Task: estimate the LAK ΔSCF on r2SCAN geometries result for an O atom (of a hydroxyl; neighbours Ga at 1.98 Å (which has 5 O), Zn at 2.08 Å (5 O), Zn at 2.25 Å (5 O); H at 0.983 Å; 0.98 Å from the defect) at interstitial H (charge +1; as a hydroxyl; nearest metals Zn at 2.5 Å, Ga at 2.5 Å, Zn at 2.5 Å, Zn at 2.6 Å and Ga at 2.8 Å) in non-crystalline Ga-Zn oxide of metal composition Ga:Zn = 1:1 (remark: a learned potential made the glass; includes a lasting rearrangement of the glass; without the cell's charged background, about 0.2 eV higher per unit of positive charge).
Answer: O 1s chemical shift in binding energy, referenced to the average of all O sites in the defect-free film 1.54 eV

Task: estimate the HSE06 ΔSCF on r2SCAN geometries result for an O atom (neighbours In at 2.19 Å (which has 6 O), In at 2.20 Å (6 O), In at 2.24 Å (6 O), In at 2.36 Å (6 O), In at 2.46 Å (6 O)) in a-In–Ga–Zn–O with cation ratio In:Ga:Zn = 4:1:1 (defect-free, melt-quenched sample 6) (remark: not checked against measurements; a learned potential made the glass).
Answer: O 1s chemical shift in binding energy, referenced to the average of all O sites in the defect-free film -0.01 eV

Task: estimate the HSE06 ΔSCF on r2SCAN geometries result for an O atom (neighbours Ga at 1.93 Å (which has 6 O), Ga at 2.02 Å (5 O), In at 2.22 Å (6 O), In at 2.23 Å (6 O); 3.0 Å from the defect) at an O vacancy (charge +2; the missing O was bonded to 2 In and 1 Ga; nearest metals Ga at 2.0 Å, In at 2.2 Å, In at 2.6 Å, In at 3.0 Å and Ga at 3.4 Å) in non-crystalline In-Ga oxide of metal composition In:Ga = 2:1 (remark: not checked against measurements; a learned potential made the glass; without the cell's charged background, about 0.2 eV higher per unit of positive charge).
Answer: O 1s chemical shift in binding energy, referenced to the average of all O sites in the defect-free film -0.06 eV

Task: estimate the r2SCAN ΔSCF result for an O atom (of a hydroxyl; neighbours In at 2.18 Å (which has 5 O), In at 2.22 Å (6 O), In at 2.55 Å (6 O); H at 0.971 Å; 0.97 Å from the defect) at interstitial H (charge +1; as a hydroxyl; nearest metals In at 2.6 Å, In at 2.7 Å, In at 2.7 Å, Zn at 2.9 Å and Ga at 2.9 Å) in a-In–Ga–Zn–O with cation ratio In:Ga:Zn = 5:1:6 (remark: a learned potential made the glass; includes a lasting rearrangement of the glass; without the cell's charged background, about 0.2 eV higher per unit of positive charge).
Answer: O 1s chemical shift in binding energy, referenced to the average of all O sites in the defect-free film 1.78 eV

Q: What does HSE06 ΔSCF on r2SCAN geometries give for an O atom (neighbours Ga at 1.82 Å (which has 4 O), Ga at 1.89 Å (5 O), Ga at 1.89 Å (4 O); 3.89 Å from the defect) at interstitial H (charge -1; as H on metal; nearest metals Ga at 1.6 Å, Ga at 2.3 Å, Ga at 2.4 Å, Ga at 2.9 Å and In at 3.2 Å) in amorphous In-Ga oxide (In:Ga = 1:5) (remark: not checked against measurements; a learned potential made the glass; usually not the lowest form at this charge; without the cell's charged background, about 0.2 eV higher per unit of positive charge)?
A: The O 1s chemical shift in binding energy, referenced to the average of all O sites in the defect-free film is 0.07 eV.

Q: What does HSE06 ΔSCF on r2SCAN+rVV10 geometries give for an O atom (in C2H2F3O2; bonded to H and C) of reacted CF3COOH (turned into C2H2F3O2 (with H from the slab, on Si)) on H/Si(111) (1 ML, one H on each top Si) (θ = 0.87 nm⁻²) (remark: not checked against measurements; other products may be lower)?
A: The BE(O 1s) − BE(O 1s of O bonded to H and C in gaseous CF<sub>3</sub>COOH) is -3.15 eV.

Task: estimate the HSE06 ΔSCF on r2SCAN geometries result for an O atom (of a hydroxyl; neighbours Zn at 1.99 Å (which has 4 O), Zn at 2.02 Å (4 O), Zn at 2.02 Å (3 O); H at 1.001 Å; 1.0 Å from the defect) at interstitial H (charge -1; as a hydroxyl; nearest metals Zn at 2.1 Å, Zn at 2.3 Å, Zn at 2.4 Å, In at 2.5 Å and In at 2.7 Å) in a-In–Ga–Zn–O with cation ratio In:Ga:Zn = 2:1:3 (remark: a learned potential made the glass; the structure isn't a minimum in HSE06; metals trap two of the electrons, and in HSE06 such forms are almost never as stable as charge +1; includes a lasting rearrangement of the glass; without the cell's charged background, about 0.2 eV higher per unit of positive charge).
Answer: O 1s chemical shift in binding energy, referenced to the average of all O sites in the defect-free film 1.06 eV

Task: estimate the HSE06 ΔSCF on r2SCAN geometries result for an O atom (neighbours Ga at 1.85 Å (which has 2 O), Ga at 1.92 Å (5 O), In at 2.16 Å (6 O); 2.54 Å from the defect) at an O vacancy with one H 2.7 Å away (charge -1; as H on metal; the missing O was bonded to 1 In, 1 Ga and 1 Zn; the metals nearest to the vacant site are In at 1.3 Å, Ga at 1.6 Å, Zn at 2.7 Å, In at 3.1 Å and Ga at 3.4 Å) in InGaZnO<sub>4</sub> quenched into the amorphous state at 270 K ps⁻¹ (remark: not checked against measurements; a learned potential made the glass; metals trap two of the electrons, and in HSE06 such forms are almost never as stable as charge +1; without the cell's charged background, about 0.2 eV higher per unit of positive charge).
Answer: O 1s chemical shift in binding energy, referenced to the average of all O sites in the defect-free film 0.05 eV

Task: estimate the HSE06 ΔSCF on r2SCAN geometries result for an O atom (of a hydroxyl; neighbours Ga at 2.04 Å (which has 5 O), Zn at 2.19 Å (5 O), In at 2.21 Å (7 O); H at 0.974 Å; 0.97 Å from the defect) at interstitial H (charge +1; as a hydroxyl; nearest metals Zn at 2.3 Å, Ga at 2.4 Å, In at 2.6 Å, Ga at 3.0 Å and In at 3.0 Å) in a-In–Ga–Zn–O with cation ratio In:Ga:Zn = 3:2:1 (remark: a learned potential made the glass; without the cell's charged background, about 0.2 eV higher per unit of positive charge).
Answer: O 1s chemical shift in binding energy, referenced to the average of all O sites in the defect-free film 1.54 eV

Task: estimate the r2SCAN ΔSCF on HSE06 geometries result for an O atom (bonded to 3 Al at 1.80 to 1.82 Å; 2.4 Å from the defect's centre; 3.9 Å into the amorphous Al2O3 from the other interface) at an O vacancy (charge 0; 5.1 Å into the amorphous Al2O3 from the interface) in a stack of all-amorphous HfO<sub>2</sub>-on-Al<sub>2</sub>O<sub>3</sub> stack (remark: atoms' shifts narrowly missed their lab check; one small model of the interface).
Answer: O 1s core-level shift with respect to the mean binding energy in the interior of a-Al<sub>2</sub>O<sub>3</sub> without the defect -0.01 eV

Task: estimate the PBEsol ΔSCF on HSE06 geometries result for an O atom (bonded to 1 H at 0.97 Å and 3 Hf at 2.21 to 2.41 Å; bonded to the added H; 2.9 Å into the amorphous HfO2 from the interface) at interstitial H (charge +1; 3.3 Å into the amorphous HfO2 from the interface) in a stack of all-amorphous HfO<sub>2</sub>-on-InGaZnO<sub>4</sub> stack (remark: atoms' shifts narrowly missed their lab check; one small model of the interface).
Answer: O 1s core-level shift with respect to the mean binding energy in the interior of a-HfO<sub>2</sub> without the defect 2.28 eV, O 1s initial-state shift with respect to the average binding energy in the interior of the amorphous HfO<sub>2</sub> without the defect 1.62 eV and final-state term in ΔE<sub>B</sub>(O 1s), taking the interior mean of the defect-free amorphous HfO<sub>2</sub> as zero 0.66 eV

Q: What does PBEsol ΔSCF on HSE06 geometries give for an O atom (bonded to 2 Si at 1.62 Å with an angle of 175°; 4.9 Å from the defect's centre; 0.5 Å into the amorphous Si4O5N2 from the interface) at an O vacancy (charge 0; 4.7 Å into the amorphous Si4O5N2 from the interface) in a stack of Si<sub>4</sub>O<sub>5</sub>N<sub>2</sub>/Si(001) (remark: atoms' shifts narrowly missed their lab check; one small model of the interface)?
A: The O 1s core-level shift with respect to the mean binding energy in the interior of a-Si<sub>4</sub>O<sub>5</sub>N<sub>2</sub> without the defect is -0.69 eV, the O 1s initial-state shift with respect to the average binding energy in the interior of the amorphous Si<sub>4</sub>O<sub>5</sub>N<sub>2</sub> without the defect is -0.02 eV and the final-state term in ΔE<sub>B</sub>(O 1s), taking the interior mean of the defect-free amorphous Si<sub>4</sub>O<sub>5</sub>N<sub>2</sub> as zero is -0.67 eV.

Q: What does HSE06 ΔSCF on r2SCAN geometries give for an O atom (neighbours In at 2.04 Å (which has 5 O), In at 2.10 Å (5 O), In at 2.10 Å (5 O); 3.03 Å from the defect) at an O vacancy (charge +2; the missing O was bonded to 4 In and 1 Zn; nearest metals Zn at 2.3 Å, In at 2.4 Å, In at 2.4 Å, In at 2.5 Å and In at 2.8 Å) in non-crystalline In-Zn oxide of metal composition In:Zn = 2:1 (remark: not checked against measurements; a learned potential made the glass; includes a lasting rearrangement of the glass; without the cell's charged background, about 0.2 eV higher per unit of positive charge)?
A: The O 1s chemical shift in binding energy, referenced to the average of all O sites in the defect-free film is -0.20 eV.

Task: estimate the r2SCAN ΔSCF on r2SCAN+rVV10 geometries result for an O atom (in C2F3O2; bonded to C; accepting an H bond from O) of the adsorbed product of the step OH* + CF3COOH → O2CCF3* + H2O on hydroxylated rutile SnO2(110), with 4.7 terminal OH and 4.7 bridging OH per nm² (coverage 0.78 per nm²) (remark: not checked against measurements; the product may have lower forms).
Answer: chemical shift ΔE<sub>b</sub> of the oxygen 1s binding energy relative to oxygen bonded to carbon in CF<sub>3</sub>COOH vapour -2.06 eV, O 1s BE shift, initial-state part (reference: O bonded to C in gas-phase CF<sub>3</sub>COOH) -0.36 eV and final-state term of ΔBE(O 1s) vs. gas-phase CF<sub>3</sub>COOH (reference O bonded to C) -1.70 eV

Task: estimate the HSE06 ΔSCF on r2SCAN geometries result for an O atom (neighbours Ga at 1.85 Å (which has 4 O), Ga at 1.86 Å (4 O), In at 2.11 Å (5 O)) in non-crystalline In-Ga oxide of metal composition In:Ga = 1:2 (defect-free, melt-quenched sample 8) (remark: not checked against measurements; a learned potential made the glass).
Answer: O 1s chemical shift in binding energy, referenced to the average of all O sites in the defect-free film 0.40 eV

Task: estimate the r2SCAN ΔSCF on r2SCAN+rVV10 geometries result for an O atom (in C12H28HfO4; bonded to C and Hf, and to Si of the surface) of reacted Hf(OiPr)4 (split into C9H21HfO3 (on O) and C3H7O (on Si)) on amorphous SiO<sub>2</sub> bearing 4.1 OH groups per square nanometer (θ = 0.34 nm⁻²) (remark: not checked against measurements; one small patch, and a learned potential made the glass; the surface is metastable, as it has a lower form; other products may be lower).
Answer: core-level O 1s binding-energy shift (relative to O bonded to C and Hf in gaseous Hf(OiPr)4) 1.66 eV, initial-state part of the O 1s shift (relative to O bonded to C and Hf in gaseous Hf(OiPr)4) 1.92 eV and final-state (screening) part of the O 1s shift (relative to O bonded to C and Hf in gaseous Hf(OiPr)4) -0.26 eV

Task: estimate the PBEsol ΔSCF on r2SCAN+rVV10 geometries result for an O atom (in CH3AlClO3; bonded to H and O; accepting an H bond from O, donating an H bond to Cl) of the adsorbed product of the step O-AlMeCl* + O3 → O-AlCl(CH2-OOOH)* (earlier: AlMe2Cl monomer binds at O-H and loses Me as CH4) on (0001)-oriented α-Al<sub>2</sub>O<sub>3</sub> with its surface hydroxylated to 15.3 bridging OH per nm² (θ = 0.73 nm⁻²) (remark: not checked against measurements; the product may have lower forms; less sure, as electrons probably drifted into a level that the hole pulls down).
Answer: O 1s binding energy shift relative to O bonded to O in gas-phase O<sub>3</sub> -4.65 eV

Q: What does r2SCAN ΔSCF give for an O atom (of a hydroxyl; neighbours Ga at 1.91 Å (which has 5 O), In at 2.22 Å (5 O), Ga at 2.30 Å (5 O); H at 1.022 Å; 1.02 Å from the defect) at interstitial H (charge +1; as a hydroxyl; nearest metals Ga at 2.3 Å, In at 2.5 Å, In at 2.5 Å, Ga at 2.6 Å and Ga at 2.8 Å) in a-In–Ga–Zn–O with cation ratio In:Ga:Zn = 1:4:1 (remark: a learned potential made the glass; without the cell's charged background, about 0.2 eV higher per unit of positive charge)?
A: The O 1s chemical shift in binding energy, referenced to the average of all O sites in the defect-free film is 1.28 eV.

Q: What does HSE06 ΔSCF on r2SCAN geometries give for the (Al<sub>Ge</sub>–H<sub>i</sub>) defect complex in alpha-quartz GeO<sub>2</sub> (charge 0, atom: O with 1 Ge at 1.71 Å and 1 Al at 1.73 Å, 1.7 Å from the defect) (remark: such values missed their lab check)?
A: The O 1s binding energy shift with respect to the pristine bulk is -0.89 eV.

Q: What does PBEsol ΔSCF on HSE06 geometries give for an O atom (bonded to 2 Si at 1.62 to 1.66 Å with an angle of 129°; 5.2 Å from the defect's centre; 0.8 Å into the amorphous SiO2 from the interface) at interstitial H (charge 0; spin moment 1 μB; 0.9 Å into the amorphous SiO2 from the interface) in a stack of SiO<sub>2</sub> on Si<sub>0.75</sub>Ge<sub>0.25</sub>(001) pseudomorphic to Si (remark: atoms' shifts narrowly missed their lab check; one small model of the interface; the alloy is an ordered stand-in; the mean of any spin-split line)?
A: The O 1s core-level shift with respect to the mean binding energy in the interior of a-SiO<sub>2</sub> without the defect is -1.21 eV.

Task: estimate the HSE06 ΔSCF result for an O atom (bonded to 1 P at 1.66 Å and 1 Si at 1.68 Å with an angle of 148°; bonded to the added P; at the interface) at a Si dangling bond (backed by two Si and one O) with P in place of the Si (charge 0; 0.4 Å into the Si from the interface) in a stack of HfO<sub>2</sub>/Si(001) (remark: atoms' shifts narrowly missed their lab check; one small model of the interface).
Answer: E<sub>B</sub>(O 1s, with defect) − E<sub>B</sub>(O 1s, same atom without defect) 0.12 eV

Task: estimate the LAK ΔSCF on r2SCAN geometries result for an O atom (neighbours Ga at 1.91 Å (which has 5 O), Ga at 1.92 Å (4 O), Zn at 1.97 Å (4 O), Ga at 2.28 Å (5 O); 3.67 Å from the defect) at interstitial H (charge -1; as H on metal; nearest metals Ga at 1.8 Å, Zn at 1.8 Å, Zn at 2.8 Å, In at 2.9 Å and Ga at 3.1 Å) in amorphous In-Ga-Zn oxide (In:Ga:Zn = 1:3:2) (remark: not checked against measurements; a learned potential made the glass; usually not the lowest form at this charge; without the cell's charged background, about 0.2 eV higher per unit of positive charge).
Answer: O 1s chemical shift in binding energy, referenced to the average of all O sites in the defect-free film -0.63 eV

Q: What does r2SCAN ΔSCF on r2SCAN+rVV10 geometries give for an O atom (in C9H21O3Ti; bonded to C and Ti, and to Zn of the surface) of the adsorbed product of the step O-H* + Ti(OiPr)4 → O-Ti(OiPr)3* + iPrOH on hydroxylated wurtzite ZnO(0001) (5.6 bridging OH/nm²) (θ = 0.92 nm⁻²) (remark: not checked against measurements; the slab has an unscreened polarization field; the product may have lower forms)?
A: The ΔE<sub>B</sub>(O 1s) relative to O bonded to C and Ti in the free TTIP molecule is -2.22 eV, the initial-state part of the O 1s shift (relative to O bonded to C and Ti in gaseous Ti(OiPr)4) is -1.29 eV and the final-state (screening) part of the O 1s shift (relative to O bonded to C and Ti in gaseous Ti(OiPr)4) is -0.93 eV.

Task: estimate the PBEsol ΔSCF on r2SCAN geometries result for Hf on Zr's site next to La on Zr's site in monoclinic ZrO2 (P21/c) (charge -1, atom: O with 2 Zr at 2.13 to 2.20 Å, 1 Hf at 2.14 Å and 1 La at 2.33 Å, 2.1 Å from the defect) (remark: such values missed their lab check).
Answer: O 1s BE shift referenced to the same crystallographic site in the pristine host -0.23 eV and O 1s core-level shift with respect to the site-averaged pristine bulk value -0.01 eV

Q: What does PBEsol ΔSCF on HSE06 geometries give for an O atom (bonded to 1 Hf at 2.06 Å and 2 In at 2.08 to 2.12 Å; 2.6 Å from the defect's centre; 0.5 Å into the amorphous HfO2 from the interface) at an O vacancy with added F (charge +1; 2.3 Å into the amorphous HfO2 from the interface) in a stack of amorphous HfO2 on amorphous In2O3 (remark: atoms' shifts narrowly missed their lab check; one small model of the interface)?
A: The E<sub>B</sub>(O 1s, with defect) − E<sub>B</sub>(O 1s, same atom without defect) is 0.52 eV, the O 1s core-level shift in the initial-state approximation, with respect to the same atom in the absence of the defect is 0.48 eV and the core-hole screening contribution to the O 1s shift with respect to the same atom in the absence of the defect is 0.04 eV.

Task: estimate the r2SCAN ΔSCF on r2SCAN+rVV10 geometries result for an O atom (in C5H7O2; bonded to C, and to Y of the surface) of reacted acetylacetone (enol) (split into C5H7O2 (on Y) and H (on O)) on fluorinated bixbyite Y<sub>2</sub>O<sub>3</sub>(111) with a bridging fluorine density of 3.1 × 10¹⁴ cm⁻² (θ = 0.52 nm⁻²) (remark: not checked against measurements; other products may be lower).
Answer: core-level shift (CLS) of O 1s with respect to O bound to C in the free acetylacetone molecule -0.96 eV, initial-state part of the O 1s shift (relative to O bonded to C in gaseous Hacac) 0.23 eV and ΔE<sub>FS</sub>, final-state contribution to the O 1s BE shift relative to O bonded to C in gaseous acacH -1.19 eV

Q: What does PBEsol ΔSCF on r2SCAN geometries give for Ga on Hf's site next to N on O's site in HfZrO4 (Pc) (polar orthorhombic phase, Hf and Zr in alternate (001) planes, charge +2, on the O site with 2 Hf at 2.12 to 2.24 Å and 2 Zr at 2.15 to 2.26 Å, atom: O with 1 N at 1.47 Å, 1 Hf at 2.25 Å and 2 Zr at 2.26 to 2.30 Å, 1.5 Å from the defect) (remark: such values missed their lab check)?
A: The O 1s BE shift referenced to the same crystallographic site in the pristine host is 2.20 eV and the O 1s core-level shift with respect to the site-averaged pristine bulk value is 2.42 eV.

Task: estimate the r2SCAN ΔSCF result for an O atom (bonded to 2 Hf at 2.02 to 2.06 Å and 1 Mg at 2.06 Å; bonded to the added Mg; 4.5 Å into the monoclinic HfO2(010) from the electrode's outer plane) at Mg on Hf's site (3.2 Å into the monoclinic HfO2(010) from the electrode's outer plane) in a stack of monoclinic HfO<sub>2</sub>(010) sandwiched between Mo(110) electrodes with 5.6 additional O atoms/nm² (remark: atoms' shifts narrowly missed their lab check; one small model of the interface; the shift's zero is unsure by a few tenths of an eV).
Answer: ΔE<sub>B</sub>(O 1s) with respect to the mean E<sub>B</sub> 3 to 5.5 Å from the metal in monoclinic HfO<sub>2</sub>(010) without the defect -0.77 eV

Q: What does HSE06 ΔSCF give for an O atom (bonded to 1 Si at 1.70 Å and 2 Al at 1.78 to 1.86 Å; 4.0 Å from the defect's centre; 0.6 Å into the amorphous Al2O3 from the interface) at an O vacancy with added 2 H (charge +4; 2.4 Å into the amorphous Al2O3 from the interface) in a stack of amorphous Al2O3 on amorphous SiO2 (remark: atoms' shifts narrowly missed their lab check; one small model of the interface; includes a wider rearrangement of the stack; an unsure alignment; atoms move off their sites; the passivant doesn't stay bonded at the defect)?
A: The E<sub>B</sub>(O 1s, with defect) − E<sub>B</sub>(O 1s, same atom without defect) is 1.87 eV.

Task: estimate the PBEsol ΔSCF on r2SCAN geometries result for the (Mg<sub>B</sub>–O<sub>N</sub>) defect complex in B1 N1 (F-43m) (charge 0, atom: O with 3 B at 1.58 Å and 1 Mg at 1.81 Å, part of the defect) (remark: such values missed their lab check).
Answer: ΔE<sub>B</sub>(O 1s) relative to O_N (q = +1) -1.00 eV

Q: What does PBEsol ΔSCF on r2SCAN geometries give for a vanadium dopant on a titanium site in tetragonal SrTiO<sub>3</sub> (charge +1, atom: O with 1 V at 1.79 Å, 1 Ti at 2.15 Å and 4 Sr at 2.70 to 2.85 Å, 1.8 Å from the defect) (remark: such values missed their lab check)?
A: The O 1s BE shift referenced to the same crystallographic site in the pristine host is 0.38 eV and the O 1s core-level shift with respect to the site-averaged pristine bulk value is 0.39 eV.

Q: What does HSE06 ΔSCF give for an O atom (bonded to 1 H at 1.00 Å, 1 Si at 1.70 Å and 1 Hf at 2.26 Å; bonded to the added H; at the SiO2/HfO2 interface nearest the channel's lower face) at interstitial H (charge +1; 0.2 Å into the amorphous SiO2 from the SiO2/HfO2 interface nearest the channel's lower face) in a stack of HfO2/SiO2 on Si(110) (remark: atoms' shifts narrowly missed their lab check; one small model of the interface)?
A: The O 1s binding energy shift with respect to the average peak position within the amorphous SiO<sub>2</sub> on top of the channel without the defect is 1.34 eV.